First-principles data

InGaZnO4 (amorphous, low density, 5.24 g/cm³), O atom (bonded to 2 In and 2 Zn; 3.75 Å from the defect) at interstitial H (charge +1; as a hydroxyl; nearest metals In at 2.8 Å, Zn at 2.9 Å, In at 3.0 Å, Zn at 3.0 Å and In at 3.1 Å) / LAK on r²SCAN geometries (remark: such values missed their lab check; a learned potential made the glass; includes a lasting rearrangement of the glass) / quadrupole coupling C_Q of ¹⁷O 2.80 MHz